DFT results

formula, symmetry, system, functional, remark, result
monoclinic BiO2, C2/c, under biaxial strain of +2% in the (001) plane, PET-MAD-S 1.6 (machine-learned potential), -, E_strain 5.557 meV/atom; mean biaxial stress (tension positive) 3.099 GPa
trigonal V2TiSi2C5, P3m1, "+1% equibiaxial strain in (0001), other strain components zero", r2SCAN, -, E_strain 3.345 meV/atom; mean biaxial stress (tension positive) 4.787 GPa
orthorhombic Cu3Ge, -, under biaxial strain of +2% in the (001) plane, PET-MAD-S 1.6 (machine-learned potential), -, E_strain 5.237 meV/atom; mean biaxial stress (tension positive) 3.246 GPa
Pb6S5Se, C2/m, "+1.6% uniaxial strain along [100], other dimensions held", PBEsol, -, E_strain 1.960 meV/atom; uniaxial tensile stress (negative in compression) 1.537 GPa
orthorhombic Sr4Sn3Si, Pmm2, uniaxial strain ε = -1.5% along [001], MACE-MPA-0 (machine-learned potential), -, E_strain 1.550 meV/atom; uniaxial tensile stress (negative in compression) -1.007 GPa
monoclinic Ca4PtAg, C2/c, under biaxial strain of +0.8% in the (001) plane, PET-OMat-S (machine-learned potential), -, E_strain 0.631 meV/atom; mean biaxial stress (tension positive) 0.414 GPa
hexagonal Ti3Al, P63/mmc, under biaxial strain of -0.5% in the (11-20) plane, MACE-MPA-0+D3(BJ) (machine-learned potential), -, E_strain 0.440 meV/atom; mean biaxial stress (tension positive) -0.873 GPa
trigonal SrRu2O6, P-31m, "+1.5% equibiaxial strain in (11-20), other strain components zero", PBEsol, -, E_strain 3.490 meV/atom; mean biaxial stress (tension positive) 3.058 GPa
rhombohedral YPd4Cu2Si, R-3m, under biaxial strain of -1.5% in the (0001) plane, PET-OMat-S (machine-learned potential), -, E_strain 4.028 meV/atom; mean biaxial stress (tension positive) -2.635 GPa
trigonal Nb3Mn5Co3Zn, P3m1, uniaxial strain ε = -0.75% along [0001], PET-OMat-S (machine-learned potential), -, E_strain 0.481 meV/atom; uniaxial tensile stress (negative in compression) -1.689 GPa
trigonal TiCo2IrSi5, P3m1, under biaxial strain of -1% in the (0001) plane, SevenNet-0 (machine-learned potential), -, E_strain 1.406 meV/atom; mean biaxial stress (tension positive) -1.523 GPa
monoclinic CaRu2S5O, Cm, uniaxial strain ε = +1% along [100], CHGNet 0.3.0 (machine-learned potential), -, E_strain 0.328 meV/atom; uniaxial tensile stress (negative in compression) 0.569 GPa
In4Ga3AlAs8, P-4m2, +3% uniaxial strain along [110], PBEsol, -, E_strain 3.928 meV/atom; uniaxial tensile stress (negative in compression) 1.796 GPa
monoclinic Na2BaSrB2O6, Cm, under biaxial strain of -1% in the (100) plane, r2SCAN, -, E_strain 1.370 meV/atom; mean biaxial stress (tension positive) -1.548 GPa
rock salt YN, -, uniaxial strain ε = -0.75% along [001], MS2, -, E_strain 0.906 meV/atom; uniaxial tensile stress (negative in compression) -2.376 GPa
Mg2SnCdSe4, C2/m, +0.75% biaxial strain in the (010) plane, PET-MAD-S 1.6 (machine-learned potential), -, E_strain 0.905 meV/atom; mean biaxial stress (tension positive) 0.848 GPa
orthorhombic Ag2SnSe3, Cmc21, under biaxial strain of -3% in the (001) plane, r2SCAN, -, E_strain 10.12 meV/atom; mean biaxial stress (tension positive) -1.877 GPa
D019 Ti3Sn, P63/mmc, +0.75% uniaxial strain along [0001], PET-MAD-S 1.6 (machine-learned potential), -, E_strain 0.487 meV/atom; uniaxial tensile stress (negative in compression) 1.187 GPa
tetragonal La5PSb4, I4/mmm, under biaxial strain of +2.4% in the (001) plane, PET-OMat-S (machine-learned potential), -, E_strain 15.17 meV/atom; mean biaxial stress (tension positive) 2.820 GPa
tetragonal Pb4HgTe5, I4/mmm, under biaxial strain of +2% in the (001) plane, PET-MAD-S 1.6 (machine-learned potential), -, E_strain 7.887 meV/atom; mean biaxial stress (tension positive) 1.744 GPa
monoclinic NaScAs2O7, C2, under biaxial strain of -1% in the (001) plane, PBEsol, -, E_strain 1.136 meV/atom; mean biaxial stress (tension positive) -1.230 GPa
tetragonal Sc5Ag4Zn, P4/mmm, -4.5% axial strain along [110] at fixed cross-section, PBEsol, doubtful, E_strain 19.08 meV/atom
NbMoIr6, P-6m2, +2.4% uniaxial strain along [1-100], PET-MAD-S 1.6 (machine-learned potential), -, E_strain 11.02 meV/atom; uniaxial tensile stress (negative in compression) 10.07 GPa
Ba3Ti2O7, Imm2, -3% biaxial strain in the (010) plane, r2SCAN, -, E_strain 21.27 meV/atom; mean biaxial stress (tension positive) -8.622 GPa
Sn4Se3Te, Cmmm, +2.4% biaxial strain in the (010) plane, mBEEF, -, E_strain 12.04 meV/atom; mean biaxial stress (tension positive) 2.889 GPa
tetragonal Co2PdFe4, I4mm, under biaxial strain of +0.8% in the (110) plane, EAM (force field), -, E_strain 1.515 meV/atom; mean biaxial stress (tension positive) 2.504 GPa
monoclinic Cd2Hg4S3Se3, Cm, "-2.4% equibiaxial strain in (100), other strain components zero", PBEsol, -, E_strain 12.63 meV/atom; mean biaxial stress (tension positive) -3.161 GPa
orthorhombic Au2GaSn2, Cmc21, uniaxial strain ε = +2.4% along [010], MACE-MPA-0 (machine-learned potential), -, E_strain 1.594 meV/atom; uniaxial tensile stress (negative in compression) 0.858 GPa
ScRuZn5, P4/mmm, -2.4% biaxial strain in the (001) plane, MS-PBEl, doubtful: the differences between the cells may be largely numerical noise or rounding, E_strain 5.285 meV/atom; mean biaxial stress (tension positive) -2.038 GPa
monoclinic SrO2, C2/c, under +2.25% shear between [010] and [001], vdW-DF-cx, -, E_strain 0.755 meV/atom; shear stress τ 0.725 GPa
GaAlBi2, Pmm2, -1.5% biaxial strain in the (001) plane, PBEsol, doubtful, E_strain 2.870 meV/atom
Ti2Pt3, Cmcm, +2.4% uniaxial strain along [001], PET-MAD-S 1.6 (machine-learned potential), -, E_strain 6.252 meV/atom; uniaxial tensile stress (negative in compression) 5.314 GPa